DFT results

| Compound | Symmetry | Method | Remark | Net magnetic moment [μB per atom] | observed |
|---|---|---|---|---|---|
| K2TlH3S3 | R3 | r²SCAN | - | 0.00 | - |
| CaNi(CN)₂ | P6₃/mmc, hexagonal | r2SCAN+rVV10 | - | 0.00 | - |
| Li₇Sn | Im3̄m, cubic | GGA-PBE | - | 0.00 | - |
| rhombohedral perovskite LaNiO₃ | - | r2SCAN+U+rVV10 | - | 0.20 | - |
| VWOs | Pnma | r²SCAN | - | 0.00 | - |
| La₂Al₃ | Cmcm, orthorhombic | r²SCAN | - | 0.00 | - |
| double perovskite Ca2FeOsO6 | P21/c | r²SCAN | - | 0.00 | - |
| LuOsBeSi₂ | I4̄m2, tetragonal | GGA-PBE | - | 0.00 | - |
| KRu₂As₂ | I4/mmm, tetragonal | r²SCAN | - | 0.00 | - |
| MnCoSi | P6̄2m, hexagonal | r²SCAN | - | 1.41 | - |
| U₃Sb₂N₂ | I4/mmm, tetragonal | HSE | - | 0.88 | - |
| USbAs | P4/nmm, tetragonal | GGA-PBE | - | 0.00 | - |
| Cs₂Fe₂Zn₄As₅ | I4/mmm, tetragonal | r²SCAN | - | 0.00 | - |
| CdS | R3m | GGA-PBE | - | 0.00 | - |
| Li3WO3F3 | C2/m | r2SCAN+rVV10 | - | 0.00 | - |
| MnNi₂As | Fm3̄m, cubic | r²SCAN | - | 1.10 | - |
| ZnNiMnO₄ | Imma, orthorhombic | r²SCAN | - | 0.14 | ZnNiMnO4 (spinel, Fd-3m): saturation moment per atom 0.124 μB |
| Cr(OH)F₂·H₂O | P2₁, monoclinic | r2SCAN+U+rVV10 | - | 0.00 | - |
| CuScTi2S6 | R-3 | r2SCAN+rVV10 | - | 0.00 | - |
| CuMnSbSe₄ | P222, orthorhombic | r²SCAN | - | 0.00 | - |
| B2 HoAu | - | GGA-PBE | 4f moments left out | 0.00 | - |
| K₂MnF₅ (potassium pentafluoromanganate(III)) | P1̄, triclinic | GGA-PBEsol | the magnetic order is undecided | 0.50 | - |
| Ca2CrReO6 | P21/c | r2SCAN+rVV10 | - | 0.10 | - |
| SrSnCl4 | Pmc21 | r2SCAN+rVV10 | - | 0.00 | - |